| formula | system | theory | remark | ΔE_rxn (species adsorbed separately) [eV] |
|---|---|---|---|---|
| dissociation of adsorbed CH3C(CH)(O)O into adsorbed CH3C(C)(O)O and H on Ir(100) | - | optB88-vdW//rev-vdW-DF2 | not checked against measurements | 0.15 |
| the reaction (Cp)* + O* → cyclo[CCHCHCHCH]* + OH* on Rh(100) | - | RPBE//rev-vdW-DF2 | not checked against measurements | 0.70 |
| the reaction O2* → 2 O* on Ru(10-15) precovered with 2.4 Me-amd per nm² | 1.69 nm² cell, Me-amd: N,N'-dimethylacetamidinate | RPBE//rev-vdW-DF2 | not checked against measurements; an adsorbed state may be short-lived; it may split as it lands | -3.36 |
| CpAl(CH3CH(CH2)CH3)(ads) → Al(CH3CH(CH2)CH3)(ads) + Cp(ads) on the Al/Ru-terminated (110) surface of RuAl | - | RPBE//rev-vdW-DF2 | this method puts whole depositions too far uphill; an adsorbate's ring lies on the surface, and has nearly left its metal | -0.58 |